DFT results

* rhombohedral Nd2Zn15Ge2 (10-10) surface [R-3m, #166]: r²SCAN surface energy σ 1.02 J/m2
* monoclinic Mg(ClO4)2 [P21/c, #14]: GW (G₀W₀@r2SCAN) calculated band-gap energy 10.14 eV
* Sc3GeN2 [P63/mmc]: linear response in r2SCAN λ 0.41
* tetragonal Tc3Co4Si [I4/mmm, #139]: r2SCAN, harmonic maximum phonon frequency (r2SCAN) 347 cm-1, lowest cell-doubling phonon frequency (r2SCAN, negative if imaginary) 25 cm-1, upper edge divided by lower edge of the lowest-frequency gap in the r2SCAN phonon spectrum (set to 1 without a gap) 1, volumetric heat capacity at 298 K in the harmonic approximation (r2SCAN) 3.09 MJ/(m³·K)
* tetragonal Ca8PbBi5 [I-4, #82]: r2SCAN+rVV10 G 21 GPa, modulus of elasticity 53 GPa
* Y4CdS2 [Cmcm]: r²SCAN G 36 GPa, modulus of elasticity 92 GPa
* Li3NbS4 [P-43m]: the Bethe-Salpeter equation (on r2SCAN's bands) BSE binding energy of the lowest singlet exciton 1.968 eV, singlet–triplet energy gap ΔEST 313.4 meV, first bright exciton's oscillator strength in its most strongly absorbed polarisation 0.6 per nm³, first bright exciton's total oscillator strength 0.58 per nm³, energy of the first non-dark singlet exciton relative to the lowest singlet 299 meV, energy of the first bright exciton relative to the lowest singlet exciton 299 meV
* orthorhombic ZnAl2GeN4 [Pmn21, #31]: BSE on r2SCAN linear dichroism at the N 1s absorption edge 1.46 Mb, BSE core-exciton binding energy of the first N K-edge peak -1.0 eV
* GeTe [Pnma]: AMSET without the carriers' screening of phonons (r2SCAN's bands fitted to HSE06's, with spin-orbit coupling) Seebeck coefficient calculated with AMSET at 900 K and a hole concentration of 10¹⁹ cm⁻³ 333 μV K⁻¹, polar optical phonon scattering rate of holes in the pure crystal at 900 K 65.2 per ps, relative contribution of polar optical phonons to hole scattering in the pure crystal at 900 K 73 %, electrical conductivity σ computed with AMSET for 10¹⁹ cm⁻³ hole doping at 900 K 73 S/cm
* delta-Ni2Al3 [P-3m1]: r²SCAN bulk modulus B 146 GPa
* hexagonal Hf9W4Se (10-10) surface [P63/mmc, #194]: r²SCAN surface energy σ 1.76 J/m2
* In3AlSb4 [P-43m]: r²SCAN λ (r2SCAN, 0.1 holes/atom) 0.32, logarithmic average phonon frequency ω_log at 0.1 holes per atom in r2SCAN 9.7 meV, anisotropic Tc at a doping of 0.1 holes per atom (r2SCAN) 0.0 K, r2SCAN Tc for p-type doping of 0.1 holes per atom 0.0 K